Formula & Space group & Method & Result \\
\hline
Na2AgPuBr8 & P2/m & r2SCAN+rVV10 & size of the spin moment per silver atom with spin-orbit interaction included 0.29 μB; size of the spin moment per plutonium atom with spin-orbit interaction included 3.81 μB; total spin magnetization with SOC 0.94 μB per formula unit \\
MnTl2SnPo4 & I-42m & r2SCAN+SOC & orbital moment μL of Mn for spins parallel to the c axis 0.067 μB; Mn orbital magnetic moment (spin quantization axis along a) 0.066 μB \\